Calculated properties

Compound	Symmetry	System	Method	d(Al–Al) (most elongated Al–Al bond, shear strain γ = 0%) [Å]	d(Al–Al) (most elongated Al–Al bond, shear strain γ = 1.4%) [Å]	d(Al–Al) (most elongated Al–Al bond, shear strain γ = 3.5%) [Å]	d(Al–Al) (most elongated Al–Al bond, shear strain γ = 7%) [Å]	d(Al–Al) (most elongated Al–Al bond, shear strain γ = 10.5%) [Å]	d(Al–Al) (most elongated Al–Al bond, shear strain γ = 14%) [Å]
Al	Fm-3m	sheared along [11-2] on (111), cell otherwise free to relax	r2SCAN meta-GGA	2.820	2.839	2.868	2.921	2.978	3.039